Calculations on an O vacancy complexed with substitutional As on the Si site in quartz (SiO2) (space group P3_221) (charge 0, spin 1/2, about C1 symmetry, nucleus: O with 2 Si at 1.62 Å, 1.62 Å from the atom with the most spin, the lower in isotropic coupling's size of 2 such) with DD-PBE0 on HSE06 geometries yield an isotropic hyperfine parameter a for ¹⁷O of -52.2 MHz, an electron–nuclear dipolar coupling constant T for ¹⁷O (A∥ = A_iso + 2T) of -9.18 MHz, a ¹⁷O nuclear quadrupole coupling e²Qq/h of -5.33 MHz and a ∫(ρ↑ − ρ↓) dV over the atom's Voronoi cell of 0.056 electrons. With r2SCAN on HSE06 geometries, we obtain for an oxygen–hafnium divacancy in HfO2 (hafnium oxide) (space group Pca2_1) (charge -1, spin 1/2, on the O site with 3 Hf at a mean 2.10 Å, about C1 symmetry, nucleus: O with 3 Hf at 2.08 to 2.71 Å and 1 O at 2.22 Å, with the most spin) (remark: this charge is never the stable one; the electron may be partly the host's own; in a test radical the isotropic part was over 25% off the all-electron value) an isotropic hyperfine parameter a for ¹⁷O of -81.4 MHz and an electron–nuclear dipolar coupling constant T for ¹⁷O (A∥ = A_iso + 2T) of -102 MHz.